Within r2SCAN+rVV10, cubic Zn$_3$MgS$_4$ in P$\bar{4}$3m (substrate: Si(001)) is found to have a strain at the best simple match to Si(001) of 0.1 %, a strain at the best match to Si(001) that keeps its symmetry of 0.1 %, a strain at the best simple match to Si(001) that keeps its symmetry of 0.1 % and a smallest cell that fits Si(001) within 2% of 30 Å².